[rev-vdW-DF2//r2SCAN+rVV10] bare TiN(100), trimethoxy(phenyl)silane adsorbed, 1.16 nm² cell (remark: not checked against measurements; crowded by its periodic images): molecular E_ads, negative for exothermic adsorption = -2.04 eV
[ωB97M-V//ωB97X-D3(BJ)] gaseous Mo(CO)(PF3)⁺, sextet, cation of: carbonyl(trifluorophosphine)molybdenum (remark: the doublet is spin-contaminated, so the true gap may differ much; a ground state's spin is unsure): spin-state splitting E_doublet − E_sextet (electronic energies) = 0.63 eV
[r2SCAN with HSE06 band edges] ordered Ge0.25Si0.75 in P-4m2, #115, Li_Si defect, an ordered alloy, on the 2g site with 2 Si + 2 Ge neighbours at a mean 2.38 Å (remark: a charge may not be stable; such peaks were too low in GaN; this method missed its lab check on levels): emission peak energy for radiative hole capture in charge state -1 = 0.52 eV
[r2SCAN+rVV10] wurtzite AlN with Mg on 16.7% of the cation sites and Si on 16.7% of the cation sites, stress-free, one quasi-random Al32Mg8Si8N48 cell, uniform polarization reversal through the layered hexagonal structure: transition-state cell volume normalized per cation site = 19.66 Å3, axial ratio c/a at the transition state = 1.278, calculated VBM–CBM gap (at the transition state) = 3.38 eV
[r2SCAN+rVV10] nickel-doped tetragonal Hf0.5Zr0.5O2 (space group P42/nmc) with Ni on 9.38% of its cation sites and compensating vacancies on 4.69% of its O sites, stress-free, one quasi-random Zr15Hf14Ni3O61 cell (remark: not checked against measurements; the tetragonal cell is distorted, and is tetragonal only on average): orientationally averaged ε∞ = 4.90
[rev-vdW-DF2] CH2CHCHC adsorbed on Mo(110) (remark: this method missed its lab check): formation energy relative to CH4(g) and H2(g) = 2.52 eV
[DD-PBE0 on HSE06 geometries] InGaZnO4 in P2/m, #10, H_i–v_Zn center, Ga and Zn ordered in rows, charge 0, spin 1/2, about C1 symmetry, nucleus: In with 6 O at 2.14 to 2.24 Å, 3.08 Å from the atom with the most spin (remark: this charge is never the stable one): ¹¹⁵In nuclear quadrupole coupling constant = 184 MHz, spin-up minus spin-down electron count in the atom's Voronoi cell = -0.002 electrons
[PBE0-D3(BJ)//ωB97X-D3(BJ)] the gas-phase dissociative electron attachment e⁻ + SnCl2(OMe) → SnCl2⁻ + OCH3 (remark: not checked against measurements): thermodynamic threshold (T = 0 K) = -0.39 eV
[optB88-vdW//r2SCAN+rVV10] a-SiO2 with a surface OH coverage of 4.1 per nm², reaction [C4H12NSi]* + Ru(chd)(CO)3 → [C4H12NSi]Ru(chd)(CO)2* + CO (Ru(chd)(CO)3 = tricarbonyl(1,3-cyclohexadiene)ruthenium) at a full inhibitor layer of bis(dimethylamino)dimethylsilane (bound by SiMe2(NMe2)2 + H* → SiC4H12N* + C2H7N; 2.1 per nm²), less one molecule per cell,, 1.45 nm² cell (remark: not checked against measurements; an unconfirmed saddle; one patch of a glass that a learned potential made; the reference layer relaxed to a lower form; the slab has a lower form): apparent barrier (transition state vs. separated reactants) = 1.11 eV, ETS − EIS, with the adsorbed state as initial state (IS) = 2.04 eV
[DFT-PBEsol] isolated Cu atom adsorbed on Ru(0001) covered by two pseudomorphic Re overlayers (remark: not checked against measurements; the added element's arrangement is assumed): minimum activation energy for surface diffusion by hopping = 0.156 eV
[RPBE on rescaled r2SCAN geometries] Ru2Si in Pnma, #62, freestanding 0.4-nm-thick (010)-oriented thin film, 2 atomic layers, 300 K, current along [001] (remark: not checked against measurements; very sensitive to the Fermi level): width-normalised ballistic conductance for a chemical potential shift of -0.2 eV = 3.26 G₀/nm, width-normalised ballistic conductance for a chemical potential shift of -0.1 eV = 2.52 G₀/nm, width-normalised ballistic conductance for a chemical potential shift of +0.1 eV = 3.12 G₀/nm, width-normalised ballistic conductance for a chemical potential shift of +0.2 eV = 4.33 G₀/nm
[r2SCAN+rVV10//rev-vdW-DF2] reaction Rh(acac)(CO)2(g) → Rh(s) + CH2CO(g) + C2H2(g) + 3 CO(g) + 3/2 H2(g), acac: acetylacetonate (remark: this method missed its lab check, putting depositions too far uphill): ΔE_rxn (electronic) = 7.43 eV, ΔG at 200 °C with each gas at 1 bar = 2.88 eV, ΔG at 300 °C with each gas at 1 bar = 2.07 eV, ΔG at 400 °C with each gas at 1 bar = 1.27 eV
[HSE06 on r2SCAN geometries] non-crystalline In–Ga–Zn oxide with [In]:[Ga]:[Zn] = 1:3:2, Ga atom (bonded to 4 O at 1.82 to 1.88 Å), defect-free, quenched sample 5 (remark: such values missed their lab check; a learned potential made the glass): ⁷¹Ga quadrupole coupling C_Q (eQV_zz/h) = 7.7 MHz
[r2SCAN+rVV10] clean α-Al2O3(0001) surface, reaction AlCl3(TMEDA)* + 3 H* (on O) → Al vacancy holding 3 H + AlCl3(TMEDA)(g) (TMEDA = tetramethylethylenediamine) at a top Al atom (originally bonded to 3 O), 1.37 nm² cell (remark: not checked against measurements; a state may be metastable): energy cost of releasing the etch product from the surface into the gas phase = 2.41 eV
[RPBE + transition-state theory with r2SCAN vibrations] Mo5Si3 in I4/mcm, #140, Mo–vacancy pair on the Si sublattice (remark: the same calculation in r2SCAN missed its lab check on diffusion in compounds): log10(D_defect,c / cm² s⁻¹) at 300 °C = -32.2
[rev-vdW-DF2] SiH3N(C(CH3)(NCH3))(CH3) adsorbed on Si-terminated NiSi2(111): ZPE change on adsorption = 0.03 eV, net QTAIM charge on the adsorbate = -0.18 e, work-function difference between the surface with and without the adsorbate, one adsorbate per 1.15 nm² = -1.37 eV, ω_max of the adsorbate (harmonic) = 3057 1/cm
[HSE06-D3(BJ)//r2SCAN+rVV10] Si0.5Ge0.5(100)-2×1 with one H saturating the dangling bond of each dimer atom, etch step (*Si)2SiF2 + HF(g) + H2O(g) → (*Si)SiF3 + *SiH + H2O(g) (HF breaking the Si-Si back bond, with H2O as the proton's relay; once the site has reacted with 1 HF), at the Si that starts bonded to F at 1.60, F at 1.61, Si at 2.34 and Si at 2.35 Å, whose 2.35 Å bond breaks, 1.22 nm² cell (remark: not checked against measurements; one random arrangement of the alloy): E(slab with both reactants co-adsorbed) − E(slab) − ΣE(isolated molecules) = -0.78 eV, reaction energy from separated reactants to separated products = -1.08 eV, adsorbed product complex energy with respect to the isolated reactants = -1.20 eV, desorption energy of the gas-phase product = 0.12 eV
[PBEsol on r2SCAN geometries] NiAl in Pm-3m, Pt on Al's site (remark: not checked against measurements): dissolution energy of Pt with elemental bulk Pt and Al as reference states = 0.69 eV
[transition-state theory on RPBE//r2SCAN+rVV10] otherwise H-passivated 4H-SiC(000-1) surface with bilayer-high steps, reaction GeH4(g) → GeH3* + H* (dissociative adsorption; GeH3 goes to the C atom and H to the Si atom) at an atom of a step's edge and a top atom bonded to it (bare Si and bare C), 2.62 nm² cell (remark: r2SCAN+rVV10 missed its lab check on barriers): log10(rate/s⁻¹) per free site from the gas at 1 Torr, 1100 °C = 0.5, log10(rate/s⁻¹) per free site from the gas at 1 Torr, 1350 °C = 0.9, log10(rate/s⁻¹) per free site from the gas at 1 Torr, 1600 °C = 1.3
[ωB97M-V//ωB97X-D3(BJ)] gas-phase reaction B(CH3)3 + HCl → BCl(CH3)2 + CH4: ΔrH(298 K) = -97.1 kJ mol⁻¹, reaction free energy ΔG at 100 °C and 1 bar = -97.9 kJ mol⁻¹, reaction free energy ΔG at 200 °C and 1 bar = -98.3 kJ mol⁻¹, reaction free energy ΔG at 300 °C and 1 bar = -98.7 kJ mol⁻¹, reaction free energy ΔG at 400 °C and 1 bar = -98.9 kJ mol⁻¹
[PBE0-D3(BJ)] gas-phase reaction GeMe2Cl2 → GeMeCl2 + Me: d(Ge-C) to the leaving ligand in the reactant = 1.927 Å, total Wiberg-Mayer bond order to the leaving ligand = 0.90, relaxed bond force constant k_relaxed for the bond that dissociates = 274 N/m, q_Bader(LG), reactant (LG = leaving group) = -0.30 e, vertical bond dissociation energy, electronic energy only = 367 kJ mol⁻¹
[transition-state theory on rev-vdW-DF2//r2SCAN+rVV10] hydroxylated monoclinic ZrO2(-111), with 4.5 bridging OH per nm², reaction O-H* + SiMe3(NMe2) → O-SiMe3* + HNMe2 (SiMe3(NMe2) = (dimethylamino)trimethylsilane), 1.33 nm² cell, gas at 10 Pa (remark: this method missed its lab check on sticking probabilities; includes a rearrangement of the surface): Arrhenius activation energy of the reaction from the adsorbed state at 250 °C = 0.80 eV, base-10 logarithm of the unimolecular rate constant from the adsorbed state in s⁻¹ at 250 °C = 4.4
[optB88-vdW//rev-vdW-DF2] HN(CH3)2 adsorbed on Si-terminated ZrSi2(021) (axes c < a < b) (remark: the same calculation in rev-vdW-DF2 missed its lab check): Ead (negative = bound) = -1.05 eV, energy of formation from CH4(g), NH3(g) and H2(g) = 0.83 eV
[r2SCAN-D4//ωB97X-D3(BJ)] the gas-phase ligand exchange IrF6 + SiH2I2 → IrF5I + SiH2FI (remark: not checked against measurements; one step's saddle wasn't found in DFT; strong spin-orbit coupling is left out): transition-state enthalpy at 298 K (relative to the separated reactants, quartet path, step 2 of 2) = 7.0 kJ/mol
[DFT-PBEsol] MoSi2(210) surface, C11b structure, unreconstructed, vicinal to (110) (remark: not checked against measurements): specific surface energy = 2.70 J/m2
[DFT-PBEsol] rutile-structured TiO2 with Al-for-Ti and F-for-O substitutions (1 and 1, respectively, per 8-f.u. supercell), lowest arrangement found, (101) film clamped to the lattice of RuO2, space group P1 (remark: not checked against measurements; for one orientation of the dopants): min. optical phonon freq. at Γ (24 atoms/cell, no NAC) = 71 1/cm, max. optical phonon freq. at Γ (24-atom cell, no NAC) = 824 1/cm
[DFT-r2SCAN] wurtzite InN, Ti_In defect: Q_Bader(Ti), q = +1 = 2.06 e
[LAK] Li2AgGe in R-3m, #166, r2SCAN structure: mean Fermi velocity vF = 9.48 ×10⁵ m/s
[DFT-PBEsol] Si(111), with one H on each top Si atom, band of the umbrella of CH3 bonded to Si (3 modes per cell) at the reacting site after the step Si-H* + SiMe3(NMe2) → Si-SiMe3* + HNMe2, 1.2 nm² cell (remark: not checked against measurements; the product may have lower forms): infrared intensity I⊥ (per cell, field perpendicular to the surface plane) = 3.4 km/mol
[rev-vdW-DF2] reaction 23/2 NiAl(s) + Ni(Me-amd)2(g) → 5/2 Ni5Al3(s) + 4 AlN(s) + 7/2 C(s) + 9/2 CH4(g), Me-amd: N,N'-dimethylacetamidinate (remark: this method missed its lab check, putting depositions too far uphill): ΔE_rxn (electronic) = -12.30 eV, ΔG at 200 °C with each gas at 1 bar = -13.90 eV, ΔG at 300 °C with each gas at 1 bar = -14.15 eV, ΔG at 400 °C with each gas at 1 bar = -14.40 eV
[DFT-r2SCAN] RhAl in Pm-3m, #221, Ta_Rh at the (110) APB, with a shift of 1/2[1-11], after sliding sideways from the ideal structure (remark: not checked against measurements; the guest's magnetic state differs between sites): segregation energy at the site closest to the fault plane (negative = bound) = -0.991 eV
[HSE06 ΔSCF on r2SCAN+rVV10 geometries] hydroxylated monoclinic HfO2(-111) surface (2.3 terminal OH/nm², 2.3 bridging OH/nm²), Cl atom (in Cl3Hf; bonded to Hf) of reacted HfCl4 (split into Cl3Hf (on Hf and O) and Cl (on Hf)), coverage 0.76 per nm² (remark: its lab check passed, but had no case like this; other products may be lower): Cl 2p3/2 XPS peak position on a binding-energy scale zeroed at the adsorbate-free surface's vacuum level and calibrated with one measured line = 203.38 eV